DFT results

According to DFT (PBEsol), AlInB4N3P3 [Cm] (remark: doubtful: the cell and its end members may not have kept one structure) has an excess enthalpy over a mechanical mixture of Cm Al2B4N3P3 and Cm In2B4N3P3 of 58.13 meV/atom.